Computed values

| Crystal | System | Functional | Remark | Average Bader charge on added Cl atoms coordinated to 2 Hf [e] | Average Cl-Hf distance for added Cl with 2 bonded Hf neighbors [Å] |
|---|---|---|---|---|---|
| initially clean monoclinic HfO2(-111) with 5.3 O per nm² each replaced by 2 Cl | 1.31 nm² cell | r²SCAN+rVV10 | a rebuilt layer, which a real surface needn't reach | -0.65 | 2.562 |